First-principles data

Formula, Space group, System, Theory, Result
zirconium niobium vanadium nitride ZrNbVN₃, "P6₃22, No. 182", -, GGA-PBEsol, volume per atom 10 Å³/atom
TaRu₂ intermetallic, "Cmmm, No. 65", -, OFR2, calculated bandgap 0.0 eV
Cs2RbAlF6, Fm-3m, -, G0W0+BSE, EB of the lowest-lying direct exciton 1.282 eV; real part of the complex refractive index at 589 nm with excitonic effects 1.490
zirconium nitride Zr₃N₂, "R-3m, No. 166", -2.4% uniaxial strain along [1-100], OFR2, average DOS within approximately ±0.2 eV of the Fermi level 0.434 states/eV per atom